First-principles data

MgCdZn4O6 (P3), under biaxial strain of -3% in the (0001) plane / GW (G0W0 from r2SCAN) / theoretical smallest direct gap 2.443 eV
CO2 (P42/mnm), at 1 gigapascals / DD-r2SCANH / theoretical smallest direct gap 12.33 eV
C4H9NS3 (P212121) / rVV10 / theoretical smallest direct gap 1.480 eV
SrGeTe2 (P4/mmm), on the lattice of CaGeTe2 / PBEsol / theoretical smallest direct gap 0.740 eV
Pb2Ge3Se5 (R-3m) / AK13 / theoretical smallest direct gap 0.799 eV
ordered Zn0.5Cd0.5O2 (P21/c) / DD-RSH-CAM / theoretical smallest direct gap 5.457 eV
CaO (Pm-3m), at 2 GPa / r2SCAN50 / theoretical smallest direct gap 8.399 eV; vs experiment: CaO (NaCl type, Fm-3m) at ambient pressure: smallest direct gap = 6.88 eV (single crystal, 2 K, direct gap at X point)
Zn3P2O8 (P-1), -0.75% axial strain in the [010] direction / GW (G0W0 from r2SCAN) / theoretical smallest direct gap 6.357 eV
ordered Hf0.5Ti0.5NiSi (R3m) / LDA / theoretical smallest direct gap 1.024 eV
Sr2AuBiO6 (C2/m) / HSE06 / theoretical smallest direct gap 3.129 eV / hole mass (harmonic mean over directions) 2.443 m_e
Pb6SnSSe6 (R3m) / r2SCAN-L / theoretical smallest direct gap 0.374 eV
Pb4SnSe3Te2 (I4mm), under biaxial strain of -2% in the (001) plane / AM05 / theoretical smallest direct gap 0.490 eV